{"compound": "Pd6CuAg2", "space_group": "C2/m", "method": "r²SCAN", "46 component of the elastic stiffness tensor in Voigt notation [GPa]": 1.0}
{"compound": "NiPdGa2", "space_group": "P21, #4", "method": "r²SCAN", "imaginary part of the interband dielectric function at 3 eV": 15, "imaginary part of the interband dielectric function at 5 eV": 9.3}